Calculations on the recoil ejection of HfCl4 from the surface of amorphous HfO₂ with 6.7 OH per 100 Å², then with 6.7 OH per 100 Å² replaced by Cl (HfCl₄ with its shared ligands kicked outward normal to the surface, its Hf bonded to 2 surface O atoms and its Cl atoms making 4 bonds to surface Hf, Hf 2.37 Å under the uppermost atom, 1.19 nm², 0 K) with r2SCAN+rVV10 on r2SCAN geometries (remark: not checked against measurements; a learned potential made the glass) yield an energy to remove a neutral HfCl₄ fragment to infinity without any relaxation of 13.75 eV.